First-principles data

At the HISS level, an interstitial O atom paired with a Si-on-C antisite defect in 4H-SiC [No. 186] (quasi-cubic (k) C site, total magnetic moment 0 μB for q = +2 and 1 μB for q = +1, metastable configuration for q = +2) (remark: one charge is never the lowest (negative U)) shows a configuration-coordinate difference ΔQ between the q = +2 and q = +1 equilibrium geometries of 3.71 amu^½ Å and a largest atomic displacement between the +2 and +1 charge states of 0.46 Å.
At the HSE06 level, Cu on the Ge site in rutile GeO₂ [No. 136] (M_tot = 2 μ_B at q = -1, M_tot = 1 μ_B at q = -2) shows a configuration-coordinate difference ΔQ between the q = -1 and q = -2 equilibrium geometries of 1.08 amu^½ Å and a largest atomic displacement between the -1 and -2 charge states of 0.10 Å.